Formula; Symmetry; System; Method; Surface energy [J/m²]
Pd3AuSb8 (0001) surface; R-3, no. 148; 11.3 Å thick layer; PET-OMAD-S (machine-learned potential); 0.99
Pt4Cu5; I4/mmm; (100) surface, 15.8 Å film; DFT-PBEsol; 2.15
BaO; P63/mmc; (10-10) surface, 11.7 Å film; SevenNet-l3i5 (machine-learned potential); 0.42
Y2PdCuAl4; Amm2; (010) surface, 6.4 Å film; DFT-PBEsol; 1.65